compound, symmetry, system, theory, remark, defect formation enthalpy ΔHf [eV]
ordered Cd₀.₅Hg₀.₅Te, P3₁21, "neutral copper interstitial (Cuᵢ), 36 atoms per supercell, pure elements as reference", hybrid DFT (HSE06), doubtful: it includes the strain energy of another functional's geometry, 1.20
Hf2Ni3CuAl2, P3m1, "neutral Al vacancy (next to 6 Ni), 32-atom cell, from the pure elements", DFT-PBEsol, -, 3.46